Calculated properties

Compound; Space group; Case; Method; Remark; Result
adsorbate-free Ru (0001) facet; -; "C atom (bonded to F and 2 C, and to Ru of the surface; C-F 1.38 Å, C-C 1.47 to 1.50 Å, C-surface Ru 2.15 Å) of intact adsorbed hexafluorobutadiene, θ = 0.99 nm⁻²"; PBEsol ΔSCF on r2SCAN+rVV10 geometries; not checked against measurements; core-level C 1s binding-energy shift (relative to C bonded to 2 C and F in gaseous C4F6, after adding the adsorbate-free surface's work function) -3.26 eV
gas-phase dissociation AlH2(NEtMe)⁺ → AlH2⁺ + NEtMe; -; -; ωB97M-V//ωB97X-D3(BJ); not checked against measurements; dissociation energy (T = 0 K) 3.06 eV
α-cristobalite SiO2 cut along the (101) plane and hydroxylated to 4.9 Q³ Si–OH groups per nm²; -; etch step (*O)SiF3 + HCl(g) → *OH + SiClF3(g) (HCl breaking the last Si-O back bond), in-plane cell area of 1.63 nm²; r2SCAN+rVV10; -; length of the newly formed O–H bond in the product 0.97 Å
adsorbate-free Ir (111) facet; -; "surface Ir atom (bonded to 9 Ir, and to C and Cr of the adsorbate; 0.2 Å above the adsorbate-free surface's top heavy atom) beside reacted Cr(CO)6 (split into C4CrO4 (on Ir) and 2 × CO (on Ir)), θ = 0.98 nm⁻²"; r2SCAN on r2SCAN+rVV10 geometries; other products may be lower; "initial-state Bader charge of Ir (no core hole) -0.06 e; net Bader charge of the core-ionized iridium atom, core-hole charge included -0.21 e"
gaseous Mo(NtBu)Br2; -; name: dibromo(tert-butylimido)molybdenum; r2SCAN-D4//ωB97X-D3(BJ); not checked against measurements; "ionization energy without geometry relaxation 7.71 eV; IE_ad 7.52 eV; vertical electron affinity 1.32 eV"
Ti-substituted HfO2 with the tetragonal P42/nmc structure and an Ti cation fraction of 3.12%; -; zero pressure, one Hf31TiO64 SQS; r²SCAN; not checked against measurements; average high-frequency dielectric constant ε∞ 4.77
non-crystalline In2O3; -; "O atom (bonded to 3 In; 3.35 Å from the defect) at an O vacancy (charge +2; the missing O was bonded to 3 In; nearest metals In at 2.2 Å, In at 2.6 Å, In at 2.7 Å, In at 3.4 Å and In at 3.7 Å)"; r²SCAN; "such values missed their lab check; a learned potential made the glass; includes a lasting rearrangement of the glass"; "C_Q(¹⁷O) 4.74 MHz; asymmetry parameter η of the electric field gradient tensor 0.46"
In-Ga-Zn oxide (amorphous, 1:1:2 metal atomic ratio); -; O atom (bonded to 1 In, 1 Ga and 1 Zn at 1.79 to 2.13 Å), quenched, defect-free, sample ID 2; r²SCAN; "such values missed their lab check; a learned potential made the glass"; "C_Q(¹⁷O) 5.65 MHz; asymmetry parameter η of the electric field gradient tensor 0.34"
gas-phase reaction HfCp2Cl2 + cyclo[NHSiH2NHSiH2] → Hf(cyclo[NSiH2NHSiH2])CpCl2 + CpH; -; "second reactant: a molecular model of a silazane ring of two Si; surface modeled: silicon nitride"; PW6B95-D3(BJ)//ωB97X-D3(BJ); "not checked against measurements; a structure keeps a stray imaginary mode"; Δ‡H at 298 K (singlet PES, referenced to separated reactants) 116.3 kJ mol⁻¹
pseudomorphic W on Zn(0001); -; -; rev-vdW-DF2; the same calculation in r2SCAN+rVV10 missed its lab check on wetting; "energy per atom to add ML 1, referenced to strain-free bulk metal (negative if wetting) 1.71 eV; ΔEf (ML 2) per atom vs. unstrained bulk metal 0.61 eV; ΔEf (ML 3) per atom vs. unstrained bulk metal 0.71 eV; surface energy change Δγ at 1 ML, with the film metal referenced to its bulk 4.59 J/m^2; energy released per atom on forming the first monolayer from free gas-phase atoms (positive if exothermic) 7.02 eV; overlayer-to-subsurface energy difference per atom, E_sub − E_surf, for the first ML capped by one substrate layer -0.55 eV"
S substituting for Si at the (113) twin boundary in C54 TiSi2; -; one solute atom per 0.72 nm², with a the shortest axis and c the longest; GGA-PBEsol; "not checked against measurements; the fracture surfaces are metastable"; Rice-Wang strengthening energy per solute atom (positive = strengthening, negative = embrittling), solute left at its as-cleaved site -1.11 eV
aluminum antimonide; No. 216; embedded four-layer slab with hexagonal stacking on (111), both boundaries taken together; r²SCAN; not checked against measurements; "fault energy per unit area 61.2 mJ/m²; unrelaxed fault energy 63.0 mJ/m²"
WSi2; I4/mmm; free-standing 1.36 nm thick (110) film, 6 atomic layers; r²SCAN; -; density of states at the Fermi level 0.470 states/(eV atom)
Ru2Al3; I4/mmm; off-center N on Al's site, the 4e Al site; r2SCAN + defect scattering theory; not checked against measurements; "direction-averaged residual resistivity per atomic percent in the dilute limit 24.4 μΩ cm per at.%; specific residual resistivity along the a axis (dilute limit) 15.8 μΩ cm per at.%; residual resistivity increase per at.% of defects along [001], dilute limit 41.7 μΩ cm per at.%"
aq. reaction producing CH3COOH + SiF(OH)(SiH3)2 from CH3C(O)OOH + SiHF(SiH3)2; -; undissociated species, c = 1 mol/L, pure H2O as implicit solvent only; DLPNO-CCSD(T)/CBS//B3LYP-D4 plus ωB97M-V/SMD solvation; checked against only a few measurements; reaction Gibbs energy ΔrG at 25 °C -444.0 kJ mol⁻¹
MgO; Fm-3m; interstitial Mn; DD-RSH-CAM; the guest may have taken a host atom's site; nearest-neighbor Mn-O distance (charge state +4) 1.81 Å
IGZO; No. 10; zinc-tin pair (Zn_Ga–Sn_In), ordered-cation model, ground-state structure for each q; HSE06; "the supercell may bias an open shell's anisotropy; not checked against measurements"; "lowest principal value of the force dipole tensor at defect charge q = +1, Fermi level at the top of the valence band (positive when it dilates the crystal) 0.2 eV; second-largest principal value of the elastic dipole tensor Pij at q = +1 with the Fermi level at the valence band edge (positive sign for expansion) 1.9 eV; maximum principal elastic dipole, charge +1, EF − E_VBM = 0 (positive for expansion) 7.8 eV"
glassy Si2N2O; -; one H2 molecule, lowest-energy site in one cell, centered 3.18 Å from the nearest atom of the pristine glass, shortest contact H–O 2.82 Å; r2SCAN+rVV10; "not checked against measurements; a learned potential made the glass"; "ΔE_sol (free gas → dissolved state, negative if exothermic) -0.19 eV; vibrational zero-point contribution to the solution energy E_sol 0.06 eV"
In-Ga-Zn oxide (amorphous, 3:1:1 metal atomic ratio); -; In atom (bonded to 5 O at 2.07 to 2.16 Å), quenched, defect-free, sample ID 2; r²SCAN; "such values missed their lab check, which had only other elements; a learned potential made the glass"; "¹¹⁵In quadrupolar coupling constant C_Q 302 MHz; asymmetry parameter η of the electric field gradient tensor 0.35"
TaH(ads) + H(ads) → Ta(ads) + H2(ads) on Si-terminated TaSi2(10-12); -; -; harmonic transition-state theory on rev-vdW-DF2; "this method missed its lab check on barriers; the surface itself rearranges"; "log10 of the forward rate constant in s⁻¹ at 200 °C, per site at unit coverages 0.9; log10 of the forward rate constant in s⁻¹ at 300 °C, per site at unit coverages 3.0; log10 of the forward rate constant in s⁻¹ at 400 °C, per site at unit coverages 4.5"
atomic Cl on H/Ge(110) with a single H bonded to each top Ge atom; -; θ = 0.74 nm⁻²; ωB97M-V//r2SCAN+rVV10; "not checked against measurements; a bond of the surface opens"; "Ead (negative values indicate attraction to the surface) -1.48 eV; adsorption energy referenced to half a gas-phase Cl2 molecule -0.23 eV"
slab model of the monoclinic HfO2 (110) surface (P21/c, free-standing, 8 cation layers); -; each surface carrying 3 added H2O per 38 Å²; r2SCAN+rVV10; not checked against measurements; "(d_1,2 − d_bulk)/d_bulk for cation planes numbered from the surface (mean over both sides of the slab) 3.3 %; (d_2,3 − d_bulk)/d_bulk for cation planes numbered from the surface (mean over both sides of the slab) -1.9 %; (d_3,4 − d_bulk)/d_bulk for cation planes numbered from the surface (mean over both sides of the slab) 2.0 %; (d_4,5 − d_bulk)/d_bulk for cation planes numbered from the surface (mean over both sides of the slab) -0.9 %"
bare Cu(111); -; one impact of a neutral 25 eV Ar atom, incident along the normal, aimed at a point 0.1 Å from the highest Cu atom, on a line that passes 0.10 Å from Cu at the top and 1.36 Å from Cu 2.1 Å below the top, slab at 0 K, at the moment of the greatest force on the projectile; r2SCAN+rVV10 on r2SCAN geometries; "not checked against measurements; one trajectory, not a mean"; relative potential energy (reference: substrate at rest, projectile far from the surface) 15.86 eV
amorphous TiO2 with 4.1 OH/nm²; -; reaction HfI4 → HfI3* + I*, supercell area of 1.46 nm²; r2SCAN+rVV10; one patch of a glass that a learned potential made; "QTAIM charge of the reacting Ti atom at the transition state 2.25 e; QTAIM charge of the reacting O atom at the transition state -1.27 e; QTAIM charge of the reacting Hf atom at the transition state 2.32 e; QTAIM charge of the reacting I atom at the transition state -0.54 e"